Calculated properties

According to r2SCAN, trigonal Eu₂Tl₃In (P3m1, trigonal) has a N_5d(EF) of Eu in states/(eV·Eu atom) of 0.20, a N_4f(EF) of Eu in states/(eV·Eu atom) of 0.10, a N_6s(EF) of Tl in states/(eV·Tl atom) of 0.032, a N_6p(EF) of Tl in states/(eV·Tl atom) of 0.10, a N_5s(EF) of In in states/(eV·In atom) of 0.028 and a N_5p(EF) of In in states/(eV·In atom) of 0.11.